{"formula": "H₃PO₄", "sg": "Cm, No. 8", "case": "at 4 GPa", "xc": "DD-RSH-CAM", "calculated direct band gap [eV]": 11.48}
{"formula": "stumpflite (PtSb)", "lab value": "band gap 0 eV (B8_1, a metal, no gap)", "xc": "r2SCAN+SOC", "calculated band-gap energy [eV]": 0.00}
{"formula": "NbPt intermetallic", "sg": "P4/nmm, No. 129", "lab value": "NbPt (phase not stated): band gap 0 eV (a metal, no gap)", "xc": "hybrid DFT (HSE06)", "calculated band-gap energy [eV]": 0.00}
{"formula": "triclinic WCuO₄", "case": "(001)-plane biaxial strain: +2.4%", "xc": "DFT (r2SCAN)", "maximum first-shell W–neighbour separation r_max [angstrom]": 2.203, "strain along the (001) plane normal [%]": -2.262}
{"formula": "Ta₄Ru₃Co intermetallic", "sg": "I4/mmm, No. 139", "xc": "DFT-PBEsol", "formation enthalpy [eV atom⁻¹]": -0.23}
{"formula": "indium gallium aluminum nitride In₂Ga₃Al₂N₇", "sg": "R3m, No. 160", "xc": "DFT (r2SCAN)", "volume [Å^3/atom]": 12.3}
{"formula": "PtCu5Al6", "sg": "Cmmm", "xc": "DFT (r2SCAN)", "mass density [g/cm³]": 7.104, "average distance from each atom to its closest neighbor [angstrom]": 2.546, "unit-cell edge length a [angstrom]": 4.212, "lattice constant b [angstrom]": 12.59, "unit-cell parameter c [angstrom]": 5.947, "avg. NN distance at the Cu site (8 neighbors) [angstrom]": 2.570}
{"formula": "BaPd₂Cd intermetallic", "sg": "Pmmn, No. 59", "xc": "SevenNet-l3i5 (machine-learned potential)", "bulk modulus [GPa]": 34}